Calculated properties

## triclinic Cu2MnTi3P6O24 [No. 1]
r2SCAN+U results
saturation magnetisation μ_0M_s: 0.026 T
spin polarization at E_F: -95 %

## tetragonal AlMn6Ge [No. 123]
r2SCAN results
saturation magnetisation μ_0M_s: 0.35 T
spin polarization at E_F: -72 %